DFT results

NaGaSTe in Cc by HSE06 hybrid DFT => electron effective mass m* 0.26 m_0
Mg4SnSiO8 in #216 by HSE06 hybrid DFT => electron effective mass m* 0.36 m_0
barium strontium calcium oxide (BaSrCa2O8) in #12 by r2SCAN+D3(BJ) (remark: doubtful) => electron effective mass m* 0.82 m_0
TiPtO4 in I41md by r2SCAN meta-GGA => electron effective mass m* 0.96 m_0
Sr3Ca3GeS8 in #166 by r2SCAN meta-GGA => electron effective mass m* 0.37 m_0
MgZn2S2Se in #119 by SOGGA => electron effective mass m* 0.17 m_0
magnesium hexafluorostannate in #225 by DFT-LDA => electron effective mass m* 0.61 m_0
Rh4S3OCl4 in #156 by rVV10 (remark: doubtful) => electron effective mass m* 1.25 m_0
cadmium magnesium telluride (CdMg3Te4) in #25 by r2SCAN meta-GGA => electron effective mass m* 0.18 m_0
KHI2 in #194 by DFT (PBEsol) => electron effective mass m* 0.45 m_0
SrBe2PAs in #107 by r2SCAN meta-GGA => electron effective mass m* 0.57 m_0
Al7P2As3Sb2 in #160 by DFT (PBEsol) (remark: doubtful: the gap is so narrow that the bands may be inverted) => electron effective mass m* 0.33 m_0
calcium copper oxide (CaCu2O4) in #53 by DFT (PBEsol) (remark: doubtful) => electron effective mass m* 1.30 m_0
caesium hexachloroniobate(V) in #148 by r2SCAN-L (remark: doubtful) => electron effective mass m* 2.21 m_0
MgZn4S2Se3 in #160 by SG4 => electron effective mass m* 0.13 m_0
magnesium yttrium oxide (MgY2O4) in #64 by HSE06 hybrid DFT => electron effective mass m* 0.66 m_0